DFT results

compound & space group & case & method & result \\
\hline
Fe$_{2}$CoIr$_{6}$ & P$\bar{3}$1m & - & optB88-vdW & density of states within about 0.2 eV of the Fermi level 1.062 states/eV per atom; spin polarisation near the Fermi level -10.20 %; largest spin moment on one atom 2.623 μB \\
HfIn3N4 & Pm-3m & +1.6% biaxial strain in the (110) plane, other dimensions held & TPSS & density of states within about 0.2 eV of the Fermi level 0.275 states/eV per atom; energy relative to the unstrained cell 6.748 meV/atom; mean in-plane stress, positive in tension 5.897 GPa \\
SrCa$_{2}$Ga & P4/mmm & - & PBEsol & density of states within about 0.2 eV of the Fermi level 0.949 states/eV per atom; shear modulus (Hill average) 14.38 GPa; Young's modulus (Hill average) 35.54 GPa; elastic constant C11 45.41 GPa; elastic constant C12 8.34 GPa; elastic constant C13 14.72 GPa \\
Sn$_{2}$GePb$_{5}$ & P3m1 & - & PBEsol & density of states within about 0.2 eV of the Fermi level 0.264 states/eV per atom \\
HfVW$_{2}$ & Cmmm & - & r2SCAN & density of states within about 0.2 eV of the Fermi level 0.902 states/eV per atom; mean Fermi velocity 4.344 10⁵ m/s; Drude plasma energy (mean over directions) 6.305 eV; resistivity times mean free path, ρλ (mean over directions) 7.069 10⁻¹⁶ Ω m² \\
La$_{2}$PtCu & Amm2 & - & r²SCAN+SOC & density of states within about 0.2 eV of the Fermi level 0.861 states/eV per atom \\
Ag$_{5}$InSb & P4/mmm & - & WC & density of states within about 0.2 eV of the Fermi level 0.320 states/eV per atom \\
BaCu2Ga & R-3m & - & SCAN & density of states within about 0.2 eV of the Fermi level 0.463 states/eV per atom; mean Fermi velocity 6.170 10⁵ m/s \\
InAl$_{2}$NSb$_{2}$ & Cm & - & HSE06 & density of states within about 0.2 eV of the Fermi level 0.207 states/eV per atom \\
Ta$_{3}$Pd & Pm$\bar{3}$n & - & LDA & density of states within about 0.2 eV of the Fermi level 1.036 states/eV per atom \\
Y$_{2}$ZrN$_{3}$ & P$\bar{3}$m1 & at 8 GPa & PBEsol+SOC & density of states within about 0.2 eV of the Fermi level 0.186 states/eV per atom \\
PdNi$_{2}$Al & P4/mmm & -1.5% uniaxial strain along [001], other dimensions held & HSE06 & density of states within about 0.2 eV of the Fermi level 0.233 states/eV per atom; spin polarisation near the Fermi level 3.32 %; largest spin moment on one atom 0.760 μB; energy relative to the unstrained cell 2.044 meV/atom; uniaxial stress, positive in tension -3.467 GPa \\
ruthenium dioxide & P4$_{2}$/mnm & +1.12% shear strain between [100] and [001] & rMS-RPBEl & density of states within about 0.2 eV of the Fermi level 0.505 states/eV per atom; energy relative to the unstrained cell 0.496 meV/atom; shear stress 1.328 GPa \\
Cu$_{3}$Ni & Pmm2 & - & r2SCAN & density of states within about 0.2 eV of the Fermi level 0.510 states/eV per atom; mean Fermi velocity 4.708 10⁵ m/s; Drude plasma energy (mean over directions) 5.848 eV; resistivity times mean free path, ρλ (mean over directions) 8.184 10⁻¹⁶ Ω m² \\
TaRhIr2 & P4/mmm & - & TM & density of states within about 0.2 eV of the Fermi level 0.372 states/eV per atom; mean Fermi velocity 6.132 10⁵ m/s \\
Zr2NS & P63/mmc & - & LDA & density of states within about 0.2 eV of the Fermi level 0.381 states/eV per atom \\